DFT (PBEsol) run on cubic Pd1 Pt1 Ti6 (space group No. 200) (remark: without LO-TO splitting) finished: highest zone-center phonon frequency = 303 cm-1
EAM (force field) run on monoclinic Co2 Pt3 (space group No. 12) (remark: without LO-TO splitting) finished: highest zone-center phonon frequency = 220 cm-1
DFT (PBEsol) run on Fe6Pt3PdNi2 (space group P4/mmm) (remark: without LO-TO splitting) finished: highest zone-center phonon frequency = 281 cm-1
PET-MAD-S 1.6+D3(BJ) (machine-learned potential) run on MgZn3Se4 (space group P-43m) (remark: without LO-TO splitting) finished: highest zone-center phonon frequency = 312 cm-1